DFT results

Task: estimate the DD-RSH-CAM, as a correction to r2SCAN result for Bi₂Ag₄O₅ (101) (space group Pnna).
Answer: depth of the DD-RSH-CAM conduction band minimum below the vacuum level 2.56 eV and DD-RSH-CAM ionization potential of the most stable surface 6.17 eV